Simulation summary

[r2SCAN on HSE06 geometries] monoclinic hafnium(IV) oxide (space group P21/c), F atom occupying an O lattice site complexed with a C atom occupying an O lattice site (F_O–C_O), charge +2, spin 1/2, on the O site with 3 Hf at a mean 2.08 Å and the O site with 3 Hf at a mean 2.08 Å, about C1 symmetry, nucleus: Hf with 5 O at 2.09 to 2.16 Å, 1 C at 2.20 Å and 1 F at 2.25 Å, 2.2 Å from the atom with the most spin: N↑ − N↓ in the atom's Voronoi cell = 0.026 electrons